r2SCAN meta-GGA predicts that the (101) surface of Co2GeP [P21/c] (no spin) has a γ_surf of 1.8 J/m2.

r2SCAN meta-GGA predicts that the (011) surface of TiP2 [Pnma] has a γ_surf of 1.2 J/m2.

r2SCAN meta-GGA predicts that the (130) Zr3S surface [No. 63] has a γ_surf of 1.6 J/m2.

r2SCAN meta-GGA gives the (110) NiCsO2 surface [No. 12] a γ_surf of 0.2 J/m2.

r2SCAN+rVV10 gives the (102) surface of RaBrCl [Pnma] a γ_surf of 0.4 J/m2.

r2SCAN+rVV10 predicts that the (010) AlSbSe3 surface [No. 36] has a γ_surf of 0.1 J/m2.

r2SCAN meta-GGA predicts that the (01-11) Fe5Ge surface [No. 164] has a γ_surf of 2.2 J/m2.

r2SCAN meta-GGA predicts that the (11-22) surface of Y3CuSnSe7 [P63] (remark: may be polar) has a γ_surf of 0.6 J/m2.

r2SCAN meta-GGA gives the (103) Rh2ScSi2 surface [No. 139] a γ_surf of 1.8 J/m2.

r2SCAN meta-GGA predicts that the (01-12) FeMn3Si4 surface [No. 146] has a γ_surf of 1.9 J/m2.

r2SCAN meta-GGA predicts that the (10-14) surface of Ga2Se3 [R-3c] has a γ_surf of 0.1 J/m2.

r2SCAN meta-GGA gives the (10-10) PdLi2 surface [No. 191] a γ_surf of 0.7 J/m2.

r2SCAN meta-GGA gives the (001) surface of MnCoCuGe2 [Pmma] a γ_surf of 1.3 J/m2.

r2SCAN+rVV10 gives the (10-1) As16S17 surface [No. 1] a γ_surf of 0.2 J/m2.

r2SCAN meta-GGA gives the (021) AlNaK2O3 surface [No. 12] (remark: perhaps lowered by a distortion) a γ_surf of 0.5 J/m2.

r2SCAN meta-GGA predicts that the (11-20) Co2Fe7 surface [No. 164] has a γ_surf of 2.6 J/m2.